First-principles data

We ran r²SCAN on Gd2CBr (P63/mmc) and found that its maximum atomic magnetic moment μ_max is 7.05 μB, its magnetisation μ0M is 1.99 T, its absolute DOS spin polarization at EF is 30 % and its energy gain of the FM state over the most stable alternative spin configuration is 10 meV per magnetic atom.

When KCu₂I₃ (Cmc2₁, no. 36) is calculated with r²SCAN+rVV10, the calculated Eg is 1.94 eV.

When CeAuSn (P6₃mc, no. 186) is calculated with r²SCAN, the crystal density is 9.92 g/cc, the energy above the lowest-energy combination of other phases is -129 meV per atom and the cohesive energy (E_coh) is 4.45 eV per atom.

When RbCrHfF₇ (Amm2, no. 38) is calculated with r²SCAN+U, the atomic volume is 15.0 Å^3/atom.

We ran r²SCANh on LiScO2 (I41/amd) and found that its magnetic moment is 0.00 Bohr magnetons per atom.

When MnCr₃N₄ (P6̄m2, no. 187) (treated as non-magnetic) is calculated with PBE, the enthalpy of formation is -0.40 eV per atom.

When MnFeGaGe₂ (P3m1, no. 156) is calculated with r²SCAN, the enthalpy of formation is 0.01 eV per atom.

When PtSnSb (P213) is calculated with r²SCAN, the enthalpy of formation is -0.41 eV per atom.

We ran r²SCAN+rVV10 on KVO₂ (I4̄2d, no. 122) and found that its enthalpy of formation is -2.27 eV per atom.

We ran r²SCAN on Li₆AsF₃ (Cmcm, no. 63) and found that its energy above the lowest-energy combination of other phases is 65 meV per atom.

When CeCo₂Ni₃ (P6/mmm, no. 191) (treated as non-magnetic) is calculated with r²SCAN, the atomic volume is 13.1 Å^3/atom.

When Cr₅O₈ (R3̄m, no. 166) is calculated with r²SCAN, the enthalpy of formation is -2.22 eV per atom.

We ran r²SCAN on dolomite-type barium titanium borate and found that its crystal density is 4.18 g/cc, its energy above the lowest-energy combination of other phases is -9 meV per atom and its cohesive energy (E_coh) is 6.67 eV per atom.

When zinc metavanadate (C2, no. 5) is calculated with r²SCAN, the enthalpy of formation is -2.29 eV per atom.

We ran PBE on TiFe (Pm3̄m, no. 221) and found that its crystal density is 6.68 g/cc, its energy above the lowest-energy combination of other phases is -124 meV per atom, its cohesive energy (E_coh) is 5.52 eV per atom and its D(EF) is 0.23 per eV per atom. In the lab, it shows a density of 6.5 g/cm³ (CsCl type).

When Ga2Ge2Se (I41/amd) is calculated with r²SCAN, the enthalpy of formation is -0.26 eV per atom.

We ran r²SCAN on MnReF6 (R-3) and found that its magnetic anisotropy field μ₀H_K calculated self-consistently with r²SCAN is -67.7 T, its magnetic hardness parameter κ (self-consistent r2SCAN) is 0.00, its theoretical maximum BH product from self-consistent r2SCAN calculations is 0 kJ/m³ and its r²SCAN-calculated μ_0M_s is 0.21 T.

When CsCdSbSe₃ (Ama2, no. 40) is calculated with r²SCAN, the enthalpy of formation is -0.79 eV per atom.

When Li4Sr3Si2N6 (C2/m) is calculated with HSE06, the calculated smallest direct gap is 3.23 eV.

We ran r²SCANh on Cd₃BeS₄ (I4̄2m, no. 121) and found that its calculated Eg is 2.75 eV.

When EuMgPBr (R3̄m, no. 166) is calculated with r²SCAN+rVV10, the enthalpy of formation is -1.57 eV per atom.

We ran r²SCAN on CsRb4Br5 (Cmcm) and found that its enthalpy of formation is -1.98 eV per atom.

We ran PBE on VAlB (Cmcm, no. 63) and found that its bulk modulus B0 is 173 GPa.

We ran r²SCAN on ordered Cs₀.₇₅Li₀.₂₅Pb (Pmmn, no. 59) and found that its crystal density is 5.48 g/cc and its cohesive energy (E_coh) is 2.25 eV per atom.

We ran r²SCAN on PuCo₂Si₂ (I4/mmm, no. 139) and found that its magnetic moment is 0.00 Bohr magnetons per atom.

When MgAuGa (P6₃/mmc, no. 194) is calculated with PBE, the enthalpy of formation is -0.40 eV per atom.

When Cs₂InAlH₆ (Cmcm, no. 63) is calculated with r²SCAN, the enthalpy of formation is -0.26 eV per atom.

We ran r²SCAN+rVV10 on Tl2CuSbSe3 (P213) and found that its atomic volume is 28.5 Å^3/atom.

When HfCrSi (Pnma, no. 62) is calculated with PBE, the enthalpy of formation is -0.58 eV per atom.

When MgMn₃Sb₂ (P4/nmm, no. 129) is calculated with r²SCAN, the atomic volume is 19.9 Å^3/atom.

We ran r²SCAN+rVV10 on CsCdAs (Cmcm, no. 63) and found that its enthalpy of formation is -0.41 eV per atom.

We ran r²SCAN+U on hollandite-type manganese(IV) oxide and found that its magnetic moment is 0.00 Bohr magnetons per atom.